Relaxed structures from a DFT study of interstitial Li at the P core of the Lomer edge dislocation in GaP (F-43m)

They can include metastable forms and reference structures, such as a clean host or a free molecule. Learned potentials proposed many of the starting structures, and made any amorphous part.

The defect in the dipole's cell (Ga280LiP280, charge -2, net moment 1 μB), relaxed in r2SCAN:
561
Lattice="19.1433 -19.3605 -1.9294 19.1434 19.3605 1.9258 0 0 15.4207" pbc="T T T"
Ga 19.188 -17.273 0.009
P 21.204 -15.906 0.002
P 17.426 -15.795 0.014
Ga 19.669 -11.75 0.003
Ga 23.492 -11.808 0
Ga 15.909 -11.665 0
Ga 12.142 -11.511 -0.003
P 25.489 -10.471 -0.001
P 21.603 -10.375 0.001
P 10.204 -10.252 0
P 14.073 -10.259 -0.001
P 17.822 -10.328 0
Ga 8.29 -6.412 0
Ga 12.118 -6.412 -0.001
Ga 15.875 -6.305 -0.001
Ga 19.604 -6.212 -0.001
Ga 23.461 -6.206 -0.001
Ga 27.38 -6.176 -0.002
Ga 31.289 -6.18 -0.002
P 10.204 -5.159 0
P 6.453 -5.021 0
P 13.955 -5.021 0
P 17.662 -4.837 -0.001
P 21.48 -4.822 -0.001
P 25.37 -4.79 -0.001
P 33.317 -4.807 -0.002
P 29.337 -4.744 -0.002
Ga 8.998 -1.192 0
Ga 11.418 -1.193 0
Li 33.114 -1.217 -0.003
Ga 30.416 -1.1 -0.002
Ga 27.94 -1.035 -0.002
Ga 5.335 -0.79 0.001
Ga 15.088 -0.789 -0.001
Ga 1.503 -0.708 0.001
Ga 18.945 -0.701 -0.001
Ga 22.89 -0.581 -0.001
Ga 35.935 -0.537 -0.003
P 18.774 -18.637 1.921
Ga 17.609 -14.469 1.944
Ga 21.4 -14.545 1.931
P 23.408 -13.203 1.928
P 19.563 -13.11 1.936
P 15.836 -12.984 1.931
Ga 10.204 -8.963 1.927
Ga 14.066 -8.966 1.926
Ga 17.827 -8.988 1.927
Ga 21.606 -8.987 1.928
Ga 25.479 -9.044 1.93
P 8.269 -7.701 1.928
P 12.139 -7.701 1.927
P 15.946 -7.621 1.927
P 19.694 -7.583 1.927
P 23.537 -7.613 1.928
P 27.406 -7.601 1.933
Ga 10.204 -3.88 1.927
Ga 6.569 -3.713 1.928
Ga 13.841 -3.713 1.928
Ga 17.477 -3.477 1.926
Ga 21.317 -3.431 1.92
Ga 25.246 -3.37 1.912
Ga 33.431 -3.418 1.94
P 8.447 -2.428 1.927
P 11.962 -2.43 1.928
P 4.909 -2.127 1.927
P 15.5 -2.128 1.926
P 19.295 -2.06 1.923
P 23.172 -2.014 1.907
P 35.517 -2 1.893
Ga 7.862 1.83 1.929
Ga 12.554 1.828 1.928
Ga 3.895 2.018 1.931
Ga 16.525 2.015 1.927
Ga 20.383 2.071 1.92
Ga 24.097 2.157 1.863
Ga 34.622 2.193 1.917
Ga 31.023 2.546 1.915
Ga 27.658 2.568 1.925
P 10.206 2.976 1.929
P 5.996 3.329 1.929
P 14.419 3.327 1.928
P 18.362 3.447 1.928
P 22.146 3.548 1.938
P 25.725 3.785 1.936
P 32.956 3.776 1.93
P 29.35 4.089 1.921
Ga 8.265 7.404 1.929
Ga 12.142 7.403 1.928
Ga 16.061 7.549 1.928
Ga 19.889 7.602 1.93
Ga 23.642 7.694 1.926
Ga 27.411 7.849 1.924
P 10.204 8.863 1.928
P 14.063 8.888 1.928
P 17.952 8.98 1.929
P 21.73 9.033 1.928
P 25.479 9.101 1.926
Ga 16.093 13.143 1.927
Ga 19.949 13.147 1.927
Ga 23.678 13.054 1.926
P 18.068 14.536 1.927
P 21.889 14.524 1.927
Ga 29.324 -3.4 2.025
P 27.249 -2.054 1.996
P 31.43 -2.048 1.97
P 21.479 -4.818 3.849
Ga 22.866 -0.661 3.842
Ga 35.832 -0.65 3.842
Ga 26.797 -0.592 3.834
Ga 31.899 -0.601 3.828
P 20.784 0.719 3.847
P 24.659 0.822 3.816
P 34.047 0.835 3.824
P 28.228 1.289 3.846
P 30.465 1.281 3.846
Ga 33.04 5.095 3.85
Ga 29.349 5.351 3.839
Ga 18.233 15.93 3.843
Ga 19.154 -17.294 3.852
P 21.177 -15.918 3.853
P 17.369 -15.843 3.858
Ga 23.489 -11.811 3.856
Ga 15.907 -11.662 3.856
Ga 19.667 -11.75 3.86
Ga 12.14 -11.509 3.855
P 25.486 -10.477 3.855
P 21.602 -10.376 3.857
P 14.072 -10.257 3.855
P 17.821 -10.327 3.856
P 10.204 -10.249 3.856
Ga 8.29 -6.412 3.855
Ga 12.119 -6.411 3.854
Ga 15.874 -6.305 3.854
Ga 19.603 -6.21 3.852
Ga 23.46 -6.204 3.855
Ga 27.361 -6.18 3.875
Ga 31.316 -6.186 3.877
P 10.204 -5.159 3.855
P 6.454 -5.021 3.856
P 13.955 -5.021 3.855
P 17.661 -4.836 3.854
P 25.363 -4.78 3.851
P 29.344 -4.784 3.931
P 33.327 -4.792 3.871
Ga 8.994 -1.189 3.855
Ga 11.417 -1.189 3.855
Ga 5.315 -0.789 3.855
Ga 15.097 -0.789 3.854
Ga 1.451 -0.704 3.853
Ga 18.963 -0.708 3.85
P 7.421 0.512 3.855
P 12.99 0.511 3.854
P 3.513 0.669 3.855
P 16.9 0.667 3.852
Ga 10.205 4.442 3.857
Ga 6.15 4.711 3.857
Ga 14.262 4.708 3.856
Ga 18.159 4.808 3.856
Ga 21.953 4.877 3.864
Ga 25.65 5.099 3.853
P 8.246 5.958 3.856
P 12.165 5.957 3.856
P 16.149 6.154 3.856
P 19.997 6.242 3.862
P 23.712 6.379 3.859
P 27.419 6.571 3.854
P 31.277 6.572 3.853
Ga 10.199 10.302 3.86
Ga 14.069 10.314 3.859
Ga 17.948 10.367 3.857
Ga 21.725 10.371 3.855
Ga 25.486 10.393 3.853
P 16.014 11.743 3.858
P 23.606 11.739 3.854
P 12.139 11.758 3.863
P 19.856 11.777 3.855
Ga 22.076 15.883 3.855
P 20.257 17.303 3.85
P 18.772 -18.641 5.782
Ga 21.388 -14.552 5.781
Ga 17.592 -14.49 5.782
P 23.399 -13.21 5.78
P 19.55 -13.119 5.782
P 15.834 -12.987 5.782
Ga 25.473 -9.052 5.785
Ga 10.204 -8.96 5.783
Ga 14.065 -8.964 5.782
Ga 17.826 -8.986 5.782
Ga 21.605 -8.986 5.782
P 8.269 -7.699 5.783
P 12.139 -7.699 5.783
P 15.945 -7.62 5.782
P 19.694 -7.581 5.781
P 23.537 -7.613 5.782
P 27.4 -7.614 5.792
Ga 10.204 -3.88 5.783
Ga 6.57 -3.712 5.783
Ga 13.839 -3.712 5.783
Ga 17.474 -3.478 5.781
Ga 21.303 -3.444 5.779
Ga 25.238 -3.377 5.779
Ga 33.452 -3.366 5.787
Ga 29.342 -3.263 5.804
P 8.448 -2.427 5.783
P 11.961 -2.428 5.783
P 4.91 -2.127 5.783
P 15.5 -2.127 5.782
P 19.294 -2.061 5.78
P 23.16 -2.029 5.778
P 35.534 -2.024 5.775
P 27.16 -1.935 5.778
P 31.525 -1.935 5.778
Ga 7.853 1.828 5.783
Ga 12.559 1.827 5.782
Ga 3.875 2.014 5.783
Ga 16.538 2.011 5.781
Ga 20.403 2.059 5.777
Ga 24.178 2.114 5.761
Ga 34.532 2.127 5.767
Ga 27.696 2.566 5.775
Ga 31.003 2.561 5.771
P 10.205 2.974 5.782
P 5.984 3.325 5.783
P 14.428 3.324 5.782
P 18.381 3.439 5.781
P 22.194 3.506 5.782
P 25.756 3.775 5.78
P 32.941 3.775 5.78
P 29.351 4.112 5.775
Ga 8.264 7.4 5.785
Ga 12.144 7.399 5.785
Ga 16.065 7.545 5.784
Ga 19.891 7.601 5.787
Ga 23.644 7.698 5.784
Ga 27.413 7.85 5.781
P 10.204 8.856 5.785
P 14.066 8.882 5.785
P 17.954 8.979 5.786
P 21.73 9.034 5.784
P 25.481 9.102 5.782
Ga 23.679 13.055 5.781
Ga 16.098 13.15 5.784
Ga 19.948 13.153 5.779
P 18.07 14.548 5.776
P 21.891 14.524 5.782
Ga 19.154 -17.294 7.711
P 21.177 -15.918 7.708
P 17.369 -15.843 7.706
Ga 19.666 -11.751 7.704
Ga 23.485 -11.815 7.707
Ga 15.907 -11.662 7.708
Ga 12.14 -11.509 7.71
P 25.482 -10.484 7.707
P 21.601 -10.376 7.706
P 14.071 -10.257 7.709
P 17.821 -10.326 7.708
P 10.204 -10.25 7.709
Ga 8.29 -6.411 7.711
Ga 12.118 -6.411 7.711
Ga 15.874 -6.304 7.71
Ga 19.602 -6.212 7.709
Ga 23.46 -6.207 7.709
Ga 27.374 -6.167 7.709
Ga 31.312 -6.163 7.708
P 10.204 -5.158 7.711
P 6.454 -5.02 7.711
P 13.955 -5.02 7.71
P 17.661 -4.836 7.71
P 21.479 -4.821 7.709
P 25.366 -4.781 7.709
P 33.327 -4.781 7.708
P 29.341 -4.723 7.709
Ga 8.994 -1.189 7.71
Ga 11.416 -1.189 7.711
Ga 5.313 -0.789 7.711
Ga 15.098 -0.79 7.71
Ga 1.45 -0.709 7.711
Ga 18.962 -0.712 7.71
Ga 22.853 -0.669 7.709
Ga 35.843 -0.662 7.708
Ga 26.788 -0.586 7.709
Ga 31.904 -0.583 7.708
P 7.419 0.512 7.71
P 12.991 0.511 7.71
P 3.509 0.667 7.711
P 16.902 0.666 7.709
P 20.783 0.716 7.709
P 24.665 0.796 7.709
P 34.035 0.804 7.708
P 28.228 1.293 7.709
P 30.467 1.295 7.708
Ga 10.205 4.439 7.71
Ga 6.145 4.707 7.711
Ga 14.267 4.705 7.71
Ga 18.169 4.803 7.71
Ga 21.972 4.857 7.71
Ga 25.656 5.09 7.709
Ga 33.04 5.091 7.708
Ga 29.35 5.352 7.708
P 8.244 5.953 7.71
P 12.167 5.952 7.71
P 16.157 6.148 7.709
P 20.011 6.231 7.71
P 23.719 6.373 7.709
P 27.419 6.569 7.709
P 31.278 6.571 7.708
Ga 10.201 10.298 7.714
Ga 14.077 10.307 7.715
Ga 17.949 10.369 7.71
Ga 21.724 10.376 7.708
Ga 25.487 10.395 7.709
P 12.148 11.746 7.724
P 16.016 11.745 7.712
P 23.607 11.741 7.709
P 19.856 11.782 7.708
Ga 18.249 15.92 7.708
Ga 22.078 15.884 7.709
P 20.259 17.302 7.707
P 18.774 -18.637 9.642
Ga 17.608 -14.469 9.62
Ga 21.398 -14.546 9.632
P 23.406 -13.206 9.635
P 19.562 -13.11 9.628
P 15.836 -12.984 9.634
Ga 25.473 -9.053 9.631
Ga 10.204 -8.963 9.638
Ga 14.066 -8.966 9.638
Ga 17.827 -8.988 9.637
Ga 21.604 -8.988 9.635
P 8.269 -7.702 9.638
P 12.139 -7.701 9.638
P 15.946 -7.621 9.637
P 19.694 -7.582 9.638
P 23.536 -7.615 9.635
P 27.399 -7.615 9.625
Ga 10.204 -3.88 9.638
Ga 6.57 -3.712 9.639
Ga 13.839 -3.712 9.638
Ga 17.474 -3.478 9.638
Ga 21.303 -3.444 9.639
Ga 25.237 -3.378 9.639
Ga 33.452 -3.367 9.63
Ga 29.342 -3.263 9.613
P 8.448 -2.427 9.638
P 11.961 -2.428 9.638
P 4.909 -2.127 9.639
P 15.5 -2.127 9.638
P 19.294 -2.061 9.64
P 23.16 -2.029 9.641
P 35.534 -2.025 9.64
P 27.16 -1.935 9.639
P 31.525 -1.935 9.639
Ga 7.853 1.828 9.638
Ga 12.56 1.827 9.638
Ga 3.875 2.014 9.639
Ga 16.539 2.011 9.638
Ga 20.404 2.059 9.642
Ga 34.532 2.127 9.649
Ga 27.697 2.565 9.643
Ga 31.003 2.561 9.645
P 10.205 2.973 9.638
P 5.984 3.325 9.638
P 14.429 3.323 9.638
P 18.381 3.439 9.638
P 22.194 3.506 9.637
P 25.756 3.775 9.638
P 32.941 3.775 9.636
P 29.351 4.112 9.642
Ga 8.263 7.397 9.637
Ga 12.145 7.396 9.637
Ga 16.069 7.542 9.636
Ga 19.892 7.601 9.632
Ga 23.643 7.699 9.634
Ga 27.413 7.85 9.637
P 10.204 8.852 9.637
P 14.072 8.876 9.637
P 17.955 8.978 9.635
P 21.73 9.036 9.635
P 25.481 9.102 9.635
Ga 19.949 13.15 9.637
Ga 23.678 13.056 9.637
Ga 16.091 13.154 9.638
P 18.072 14.541 9.637
P 21.89 14.525 9.637
Ga 24.178 2.114 9.657
Ga 27.36 -6.18 11.542
Ga 31.317 -6.187 11.54
P 29.344 -4.785 11.486
P 33.328 -4.793 11.545
Ga 19.188 -17.273 11.554
P 21.203 -15.906 11.562
P 17.426 -15.795 11.55
Ga 19.668 -11.751 11.56
Ga 23.49 -11.811 11.562
Ga 15.909 -11.665 11.565
Ga 12.142 -11.511 11.568
P 25.487 -10.477 11.562
P 21.603 -10.376 11.562
P 10.204 -10.252 11.566
P 14.073 -10.259 11.565
P 17.822 -10.328 11.564
Ga 8.29 -6.413 11.566
Ga 12.118 -6.412 11.565
Ga 15.875 -6.306 11.565
Ga 19.603 -6.211 11.566
Ga 23.46 -6.206 11.563
P 10.204 -5.16 11.565
P 6.453 -5.022 11.565
P 13.955 -5.022 11.565
P 17.661 -4.837 11.565
P 21.479 -4.819 11.569
P 25.363 -4.781 11.567
Ga 8.994 -1.189 11.566
Ga 11.417 -1.189 11.566
Ga 5.315 -0.789 11.567
Ga 15.097 -0.789 11.566
Ga 1.45 -0.705 11.569
Ga 18.963 -0.708 11.569
Ga 22.866 -0.661 11.577
Ga 35.832 -0.651 11.573
Ga 26.797 -0.592 11.584
Ga 31.899 -0.6 11.588
P 7.421 0.513 11.567
P 12.99 0.512 11.566
P 3.512 0.669 11.568
P 16.9 0.667 11.567
P 20.784 0.719 11.572
P 24.659 0.821 11.603
P 34.046 0.835 11.591
P 28.228 1.289 11.572
P 30.465 1.282 11.571
Ga 10.205 4.44 11.564
Ga 6.149 4.709 11.564
Ga 14.263 4.707 11.564
Ga 18.161 4.807 11.564
Ga 21.954 4.877 11.555
Ga 25.65 5.099 11.565
Ga 33.04 5.096 11.566
Ga 29.349 5.351 11.578
P 8.246 5.954 11.565
P 12.165 5.954 11.565
P 16.151 6.151 11.565
P 19.998 6.242 11.557
P 23.712 6.38 11.558
P 27.419 6.571 11.564
P 31.277 6.572 11.564
Ga 10.201 10.297 11.562
Ga 14.077 10.307 11.56
Ga 17.95 10.368 11.563
Ga 21.724 10.373 11.565
Ga 25.486 10.393 11.564
P 12.148 11.745 11.551
P 16.017 11.744 11.562
P 23.606 11.739 11.564
P 19.856 11.78 11.566
Ga 18.249 15.92 11.566
Ga 22.078 15.884 11.565
P 20.258 17.302 11.567
Ga 29.324 -3.401 13.392
P 27.249 -2.055 13.421
P 31.43 -2.047 13.447
P 18.866 -18.611 13.492
Ga 17.617 -14.465 13.492
Ga 21.403 -14.542 13.492
P 23.411 -13.202 13.492
P 19.569 -13.104 13.492
P 15.838 -12.986 13.492
Ga 10.204 -8.963 13.493
Ga 14.067 -8.966 13.493
Ga 17.827 -8.99 13.492
Ga 21.606 -8.989 13.492
Ga 25.479 -9.044 13.488
P 8.268 -7.702 13.493
P 12.139 -7.702 13.493
P 15.946 -7.622 13.493
P 19.694 -7.584 13.493
P 23.537 -7.614 13.491
P 27.406 -7.601 13.484
Ga 10.204 -3.881 13.493
Ga 6.569 -3.714 13.492
Ga 13.841 -3.714 13.492
Ga 17.477 -3.477 13.493
Ga 21.317 -3.432 13.498
Ga 25.246 -3.371 13.505
Ga 33.431 -3.418 13.477
P 8.447 -2.428 13.493
P 11.962 -2.43 13.492
P 4.909 -2.127 13.495
P 15.5 -2.128 13.493
P 19.295 -2.06 13.496
P 23.172 -2.014 13.512
P 35.517 -2 13.522
Ga 7.862 1.83 13.493
Ga 12.554 1.828 13.493
Ga 3.894 2.018 13.492
Ga 16.525 2.015 13.493
Ga 20.383 2.071 13.499
Ga 34.622 2.192 13.499
Ga 31.023 2.546 13.501
Ga 27.658 2.568 13.492
P 10.206 2.976 13.493
P 5.996 3.329 13.493
P 14.419 3.326 13.493
P 18.362 3.446 13.493
P 22.146 3.548 13.481
P 25.725 3.785 13.482
P 32.956 3.776 13.486
P 29.35 4.089 13.496
Ga 8.264 7.4 13.492
Ga 12.143 7.399 13.491
Ga 16.063 7.546 13.492
Ga 19.889 7.602 13.489
Ga 23.643 7.694 13.492
Ga 27.411 7.849 13.494
P 10.204 8.856 13.491
P 14.065 8.882 13.491
P 17.952 8.979 13.49
P 21.73 9.033 13.491
P 25.479 9.101 13.492
Ga 16.099 13.149 13.491
Ga 23.678 13.054 13.492
Ga 19.948 13.151 13.496
P 18.07 14.547 13.499
P 21.891 14.524 13.492
Ga 24.097 2.157 13.555
P 7.433 0.514 15.421
P 12.984 0.512 15.421
P 3.543 0.673 15.422
P 16.885 0.669 15.42
P 20.753 0.725 15.42
P 24.649 0.888 15.42
P 34.18 0.959 15.418
P 28.19 1.321 15.419
P 30.453 1.29 15.419
Ga 10.205 4.442 15.421
Ga 6.153 4.712 15.421
Ga 14.26 4.71 15.421
Ga 18.155 4.811 15.421
Ga 21.945 4.881 15.42
Ga 25.653 5.091 15.419
Ga 33.043 5.089 15.418
Ga 29.348 5.344 15.419
P 8.248 5.959 15.421
P 12.163 5.958 15.421
P 16.145 6.155 15.421
P 19.991 6.247 15.42
P 23.713 6.375 15.419
P 27.42 6.567 15.419
P 31.278 6.567 15.419
Ga 10.199 10.302 15.416
Ga 14.069 10.314 15.418
Ga 17.949 10.365 15.42
Ga 21.725 10.37 15.419
Ga 25.485 10.393 15.419
P 16.015 11.742 15.418
P 23.605 11.739 15.419
P 12.139 11.757 15.414
P 19.856 11.777 15.42
Ga 18.233 15.929 15.432
Ga 22.076 15.882 15.419
P 20.257 17.303 15.424
